Simulation summary

* MgMo$_2$O$_7$ (P2$_1$/c): r²SCAN centroid of the Mg-projected phonon DOS 315 cm⁻¹, centroid of the Mo-projected phonon DOS 294 cm⁻¹, centroid of the O-projected phonon DOS 440 cm⁻¹
* LiUO$_2$(BO$_3$) (P2$_1$/c): r²SCAN centroid of the Li-projected phonon DOS 351 cm⁻¹, centroid of the U-projected phonon DOS 151 cm⁻¹, centroid of the B-projected phonon DOS 879 cm⁻¹, centroid of the O-projected phonon DOS 449 cm⁻¹
* CeSe2Br2 (C2/m, no. 12): r²SCAN+rVV10 centroid of the Ce-projected phonon DOS 126 cm⁻¹, centroid of the Se-projected phonon DOS 129 cm⁻¹, centroid of the Br-projected phonon DOS 102 cm⁻¹
* Na2Ag3Cl8 (C2/m): r²SCAN+rVV10 mean vibrational frequency 136 cm⁻¹, first-moment Debye temperature 261 K, max. phononic bandgap width 11 cm⁻¹, zero-point energy 25.3 meV per atom, specific heat at constant volume at 298 K 0.475 kJ/(kg K)
* half-Heusler TaPtGa: r²SCAN centroid of the Ta-projected phonon DOS 151 cm⁻¹, centroid of the Pt-projected phonon DOS 144 cm⁻¹, centroid of the Ga-projected phonon DOS 182 cm⁻¹
* gadolinite-(Y) (Y$_2$Be$_2$FeSi$_2$O$_{10}$): r²SCAN+U centroid of the Y-projected phonon DOS 180 cm⁻¹, centroid of the Be-projected phonon DOS 696 cm⁻¹, centroid of the Fe-projected phonon DOS 210 cm⁻¹, centroid of the Si-projected phonon DOS 593 cm⁻¹, centroid of the O-projected phonon DOS 503 cm⁻¹
* CuFe$_5$O$_8$ (F$\bar{4}$3m): r²SCAN+U mean vibrational frequency 342 cm⁻¹, first-moment Debye temperature 656 K, max. phononic bandgap width 0 cm⁻¹, zero-point energy 63.6 meV per atom, specific heat at constant volume at 298 K 0.581 kJ/(kg K)
* K$_3$Tm(PO$_4$)$_2$ (P2$_1$/m): r²SCAN centroid of the K-projected phonon DOS 146 cm⁻¹, centroid of the Tm-projected phonon DOS 128 cm⁻¹, centroid of the P-projected phonon DOS 646 cm⁻¹, centroid of the O-projected phonon DOS 486 cm⁻¹
* CaCu(SeO$_3$)$_2$ (C2/c): r²SCAN centroid of the Ca-projected phonon DOS 186 cm⁻¹, centroid of the Cu-projected phonon DOS 210 cm⁻¹, centroid of the Se-projected phonon DOS 256 cm⁻¹, centroid of the O-projected phonon DOS 431 cm⁻¹
* InAl2F9 (P321): r²SCAN centroid of the In-projected phonon DOS 191 cm⁻¹, centroid of the Al-projected phonon DOS 458 cm⁻¹, centroid of the F-projected phonon DOS 336 cm⁻¹
* AuInS$_2$ (P6$_3$/mmc): r²SCAN centroid of the Au-projected phonon DOS 72 cm⁻¹, centroid of the In-projected phonon DOS 118 cm⁻¹, centroid of the S-projected phonon DOS 276 cm⁻¹
* Ba$_2$Y(CO$_3$)$_2$F$_3$ (Pbcn): r²SCAN centroid of the Ba-projected phonon DOS 105 cm⁻¹, centroid of the Y-projected phonon DOS 192 cm⁻¹, centroid of the C-projected phonon DOS 1011 cm⁻¹, centroid of the O-projected phonon DOS 504 cm⁻¹, centroid of the F-projected phonon DOS 246 cm⁻¹
* LiBaMnO3 (Cmcm): r²SCAN+U centroid of the Li-projected phonon DOS 383 cm⁻¹, centroid of the Ba-projected phonon DOS 95 cm⁻¹, centroid of the Mn-projected phonon DOS 289 cm⁻¹, centroid of the O-projected phonon DOS 365 cm⁻¹
* Sm$_2$O$_2$Te (I4/mmm): r²SCAN centroid of the Sm-projected phonon DOS 135 cm⁻¹, centroid of the O-projected phonon DOS 420 cm⁻¹, centroid of the Te-projected phonon DOS 84 cm⁻¹
* CaNiGe$_2$ (Cmcm): r²SCAN centroid of the Ca-projected phonon DOS 170 cm⁻¹, centroid of the Ni-projected phonon DOS 183 cm⁻¹, centroid of the Ge-projected phonon DOS 156 cm⁻¹
* AlCl3 (C2/m): r²SCAN+rVV10 centroid of the Al-projected phonon DOS 308 cm⁻¹, centroid of the Cl-projected phonon DOS 207 cm⁻¹